We ran PET-MAD-S 1.6 (machine-learned potential) on ordered AlAs<sub>0.8</sub>Sb<sub>0.2</sub> (space group I-4, No. 82) (remark: without LO-TO splitting) and found that its maximum zone-center phonon frequency (no LO-TO splitting) is 346 cm⁻¹.